Computed values

DFT (PBEsol) run on Sn4Cd2Te5S in Cmmm, orthorhombic (remark: doubtful: the cell and its end members may not have kept one structure) finished: mixing enthalpy with respect to I4/mmm Sn2CdS3 and I4/mmm Sn2CdTe3 = 26.69 meV atom⁻¹